Simulation summary

PET-MAD, on structures that it relaxed and DFT didn't predicts that the Co4Ge3As (011) surface [Pm] (remark: on the GeAs side of (011), next to Co) has an energy barrier for H2(ads) dissociation from a machine learning force field (MLFF), with structures optimised by the same model of 0.10 eV and a MLIP transition-state energy for H2 dissociation on MLIP-relaxed structures of -0.17 eV.